According to GGA-PBEsol, the (111) surface of TeS3 (space group Im-3m) (9.6 Å film) has an electron affinity χ of 5.24 eV.
At the r²SCAN level, the ordered Mg₀.₅Zn₀.₅S₀.₅Se₀.₅ (11-20) surface (space group No. 160) (6.0 Å film) shows an electron affinity χ of 3.12 eV.
According to PW91, the CdTl₂GeTe₄ (100) surface (space group No. 121) (12.5 Å film) has an electron affinity χ of 4.36 eV.
At the HSE level, the AlB₃N₄ (11-20) surface (space group No. 156) (4.1 Å film) shows an electron affinity χ of 3.10 eV.
At the SCAN level, the AlGa₂PAs₂ (11-20) surface (space group No. 156) (6.0 Å film) shows an electron affinity χ of 4.90 eV.
At the PBE+SOC level, the (110) surface of CdO (space group F-43m) (10.8 Å film) shows an electron affinity χ of 4.91 eV.
According to SCAN, the Na3As-type Na₃Sb (0001) surface (19.1 Å film) has an electron affinity χ of 1.93 eV. When Na3Sb (hexagonal, P63/mmc) is measured, the electron affinity is 2.5 eV (n-type).
At the HSE06@PBE level, the alpha-CdSO₄ (100) surface (space group No. 31) (13.0 Å film) shows an electron affinity χ of 4.12 eV.
According to rev-vdW-DF2, a sheet of W2MoS6 (space group Cm) (1 layer) has an electron affinity χ of 4.07 eV.
At the HSE06@PBE level, a two-dimensional (2D) nanosheet of Sb₂Se₃ (space group No. 62) (2 layers) shows an electron affinity χ of 4.04 eV. Experimentally, Sb2Se3 (Pnma) has an electron affinity of 4.15 eV.
At the PBE+D3(BJ) level, the (110) facet of tiemannite (HgSe) (11.1 Å film) shows an electron affinity χ of 4.97 eV.
According to PBE+D3(BJ), a sheet of ZnBi2Se4 (space group R-3m) (1 layer) has an electron affinity χ of 4.70 eV.
At the LDA level, a two-dimensional (2D) nanosheet of In₂NCl (space group No. 31) (2 layers) shows an electron affinity χ of 5.11 eV.
According to BLYP, the (100) facet of InScO₃ (indium scandium oxide) (space group No. 12) (11.5 Å film) has an electron affinity χ of 3.87 eV.
At the RPBE+D3 level, the Al₂NP (11-20) surface (space group No. 156) (3.5 Å film) shows an electron affinity χ of 2.99 eV.
At the LDA level, the 2H-AlN (10-10) surface (10.8 Å film) shows an electron affinity χ of 3.14 eV. In experiments on AlN (P63mc), the electron affinity is 1.9 eV.
At the r²SCAN level, a two-dimensional (2D) nanosheet of ordered In₀.₅Ga₀.₅S₀.₅Se₀.₅ (space group No. 186) (1 layer) (remark: doubtful) shows an electron affinity χ of 3.77 eV.
At the LAK level, the rock-salt PbTe (001) surface (space group No. 225) (16.1 Å film) shows an electron affinity χ of 3.41 eV. In the lab, PbTe (cubic, Fm-3m) shows an electron affinity of 4.6 eV (298 K).
At the r2SCAN+rVV10 level, the ordered Si₀.₅Ge₀.₅ (001) surface (space group No. 15) (4.8 Å film, hydrogen-capped) shows an electron affinity χ of 2.94 eV.
At the PBEsol+D3 level, a sheet of CdHgBr4 (space group C2/m) (1 layer) shows an electron affinity χ of 4.77 eV.
According to LDA, the SnPbSSe (11-20) surface (space group No. 160) (4.3 Å film) has an electron affinity χ of 3.80 eV.
According to r2SCAN+D3(BJ), a two-dimensional (2D) nanosheet of BiSbTe₃ (space group No. 160) (3 layers) (remark: doubtful) has an electron affinity χ of 4.23 eV.
At the GGA-PBE level, the (10-10) surface of CdZnS2 (space group P63mc) (3.5 Å film) shows an electron affinity χ of 3.79 eV.
According to HSE06@PBE, a two-dimensional (2D) nanosheet of PbSrBr₂I₂ (space group No. 12) (2 layers) has an electron affinity χ of 3.58 eV.